At the r2SCAN+rVV10 level, Y$_5$PTe$_4$ [I4/mmm] shows a worst-axis ρ$_{0λ}$ of 103 ×10⁻¹⁶ Ω m².

At the r²SCAN level, Hf2NiAl3 [P63/mmc] shows a worst-axis ρ$_{0λ}$ of 24.6 ×10⁻¹⁶ Ω m² and a spin polarization P of the electric current of -7 %.

At the r²SCAN level, Ca$_4$AuBi [P2$_1$/m] shows a worst-axis ρ$_{0λ}$ of 75.9 ×10⁻¹⁶ Ω m².

At the r²SCAN level, Ti$_6$CoN [P$\bar{1}$] shows a worst-axis ρ$_{0λ}$ of 42.6 ×10⁻¹⁶ Ω m².

At the r²SCAN level, Zr2V3W [R-3m] shows a worst-axis ρ$_{0λ}$ of 10.7 ×10⁻¹⁶ Ω m² and a spin polarization P of the electric current of 4 %.

According to r²SCAN, Ti$_6$CoRh [I4/mmm] has a worst-axis ρ$_{0λ}$ of 24.4 ×10⁻¹⁶ Ω m².

According to r²SCAN, Y2Ag3AuAl4 [P-4m2] has a worst-axis ρ$_{0λ}$ of 15.3 ×10⁻¹⁶ Ω m².

According to r²SCAN, Ca$_3$Mg$_2$In$_3$ [Immm] has a worst-axis ρ$_{0λ}$ of 30.6 ×10⁻¹⁶ Ω m².

At the r²SCAN level, Ca$_3$Hg$_2$ [P4/mbm] shows a worst-axis ρ$_{0λ}$ of 18.1 ×10⁻¹⁶ Ω m².

According to r²SCAN, Y$_4$HfIn$_5$ [P4/mmm] has a worst-axis ρ$_{0λ}$ of 41.0 ×10⁻¹⁶ Ω m².

At the r²SCAN level, Hf$_3$Pt$_2$Al$_4$ [C2/m] shows a worst-axis ρ$_{0λ}$ of 25.7 ×10⁻¹⁶ Ω m².

At the r²SCAN level, Pd$_4$Au$_3$In$_4$ [Immm] shows a worst-axis ρ$_{0λ}$ of 18.0 ×10⁻¹⁶ Ω m².

According to r²SCAN, Fe$_2$Pt$_3$ [Fdd2] has a worst-axis ρ$_{0λ}$ of 16.1 ×10⁻¹⁶ Ω m² and a spin polarization P of the electric current of 71 %.

According to r²SCAN, SrAgIn$_{11}$ [C2/m] has a worst-axis ρ$_{0λ}$ of 19.6 ×10⁻¹⁶ Ω m².

At the r²SCAN level, Zr$_4$InSnC$_2$ [P$\bar{6}$m2] shows a worst-axis ρ$_{0λ}$ of 36.7 ×10⁻¹⁶ Ω m².

At the r²SCAN level, Y3NiSi3 [C2/m] shows a worst-axis ρ$_{0λ}$ of 34.4 ×10⁻¹⁶ Ω m² and a spin polarization P of the electric current of -3 %.

At the r2SCAN+rVV10 level, Tl$_2$PuSnTe$_4$ [P2/m] shows a worst-axis ρ$_{0λ}$ of 605 ×10⁻¹⁶ Ω m².

According to r²SCAN, Cr2Se3 [P-1] has a worst-axis ρ$_{0λ}$ of 212 ×10⁻¹⁶ Ω m² and a spin polarization P of the electric current of 100 %.

At the r²SCAN level, Y$_2$Au$_3$Zn$_9$ [Cmcm] shows a worst-axis ρ$_{0λ}$ of 20.6 ×10⁻¹⁶ Ω m².

At the r²SCAN level, La4B3C4 [P2/m] shows a worst-axis ρ$_{0λ}$ of 62.1 ×10⁻¹⁶ Ω m².

At the r²SCAN level, BaPd2H4 [I41/a] shows a worst-axis ρ$_{0λ}$ of 37.8 ×10⁻¹⁶ Ω m².

According to r2SCAN+rVV10, Ta2CSe2 [R-3m] has a worst-axis ρ$_{0λ}$ of 272 ×10⁻¹⁶ Ω m².

According to r²SCAN, Mg$_4$PtAu$_3$ [P4/mmm] has a worst-axis ρ$_{0λ}$ of 13.2 ×10⁻¹⁶ Ω m².

At the r²SCAN level, Dy$_2$CoSi$_2$ [C2/m] shows a worst-axis ρ$_{0λ}$ of 102 ×10⁻¹⁶ Ω m².

At the r2SCAN+rVV10 level, V2TeSe3 [Pm] shows a worst-axis ρ$_{0λ}$ of 70.5 ×10⁻¹⁶ Ω m² and a spin polarization P of the electric current of -26 %.

At the r²SCAN level, Y$_2$Pt$_2$Si [C2/c] shows a worst-axis ρ$_{0λ}$ of 33.8 ×10⁻¹⁶ Ω m².

At the r²SCAN level, VNi6Ge [P4/mmm] shows a worst-axis ρ$_{0λ}$ of 19.7 ×10⁻¹⁶ Ω m² and a spin polarization P of the electric current of 17 %.

According to r²SCAN, Ca$_3$Pd$_8$Au [R3m] has a worst-axis ρ$_{0λ}$ of 17.5 ×10⁻¹⁶ Ω m².

According to r²SCAN, Zr4AgAuN2 [Amm2] has a worst-axis ρ$_{0λ}$ of 40.7 ×10⁻¹⁶ Ω m².

According to r²SCAN, TaMnFe$_2$C [P4/mmm] has a worst-axis ρ$_{0λ}$ of 48.0 ×10⁻¹⁶ Ω m².

At the r²SCAN level, Sc$_2$TaRh$_9$ [P4/mmm] shows a worst-axis ρ$_{0λ}$ of 10.6 ×10⁻¹⁶ Ω m².

According to r²SCAN, LaCu4P3 [P4/nmm] has a worst-axis ρ$_{0λ}$ of 39.4 ×10⁻¹⁶ Ω m².